Calculated properties

Calculations on TiRhCuGa (space group F-43m) with MACE-MPA-0 (machine-learned potential) yield a bulk modulus of 158 GPa.
With PET-MAD-S 1.6 (machine-learned potential), we obtain for Mg$_{3}$Zn$_{3}$S$_{2}$Se$_{2}$Te$_{2}$ (space group P1, #1) a bulk modulus of 51 GPa.
With r²SCAN+SOC, we obtain for Hg2Zn4TeSSe4 (space group C2, monoclinic) ([100], [010] shear strain component = +1.2%) a theoretical smallest direct gap of 0.670 eV.
Calculations on thortveitite-type Sc$_{2}$Ge$_{2}$O$_{7}$ ((100) plane strained biaxially by +3%) with DFT (PBEsol) yield a theoretical smallest direct gap of 4.114 eV.
With MS-B86bl, we obtain for Hf$_{4}$AlPb (space group I422, #97) (remark: doubtful) an energy of mixing from Hf2Pb and Hf2Al in the I4/mcm structure of -30.77 meV/atom.
Calculations on Hg$_{4}$STe$_{3}$ (space group Cm, #8) (in the unit cell of Cd$_{4}$STe$_{3}$) with sX-LDA yield a theoretical band gap of 0.00 eV.
Calculations on Ca3PCl3 (space group Pm-3m) with TPSSh yield a theoretical band gap of 2.60 eV.
With MACE-MPA-0 (machine-learned potential), we obtain for In$_{3}$AlO$_{6}$ (space group R-3, #148) a bulk modulus of 158 GPa.
With PET-MAD-S 1.6 (machine-learned potential), we obtain for Cs4Li4PoTe3 (space group I4mm) an elastic constant C44 of 6.96 GPa, a Poisson's ratio (Hill average) of 0.263, a longitudinal speed of sound in a polycrystal of 2.589 km/s, a transverse speed of sound in a polycrystal of 1.467 km/s and an elastic Debye temperature of 147.5 K.
Calculations on B$_{2}$PAs (space group P-4m2, #115) ((100) plane strained biaxially by +1.5%) with GFN1-xTB (tight binding) yield a lowest optical phonon at the zone centre (negative if imaginary) of 219.7 cm⁻¹.
With TM, we obtain for In$_{2}$Y$_{6}$Ga$_{3}$Si (space group I4mm, #107) a density of states within about 0.4 eV of the Fermi level of 0.641 states/eV per atom.
Calculations on Ti$_{2}$NbC$_{2}$Si (space group P-6m2, #187) with DFT (PBEsol) yield an elastic constant C33 of 343.3 GPa, an elastic constant C44 of 168.5 GPa, a Poisson's ratio (Hill average) of 0.266, a longitudinal speed of sound in a polycrystal of 8.166 km/s, a transverse speed of sound in a polycrystal of 4.612 km/s and an elastic Debye temperature of 666.4 K.